Calculated properties

Calculations on Cs₂SiP₂ (space group Ibam, No. 72) with r²SCAN yield a frequency of the lowest Γ-point optical mode (negative values denote imaginary frequencies) of 37.89 cm⁻¹, an orientationally averaged electronic relative permittivity εr,∞ of 5.095 and a long-wavelength index of refraction (isotropic average) of 2.257.